Simulation summary

underdense amorphous InGaZnO4 of density 5.53 g/cm³, O atom (bonded to 1 In and 3 Zn; 2.42 Å from the defect) at interstitial H (charge -1; as H on metal; nearest metals In at 1.9 Å, In at 2.0 Å, Zn at 2.2 Å, Ga at 3.2 Å and Zn at 3.3 Å) by LAK on r²SCAN geometries (remark: such values missed their lab check; a learned potential made the glass; usually not the lowest form at this charge) → quadrupole coupling C_Q of ¹⁷O 3.13 MHz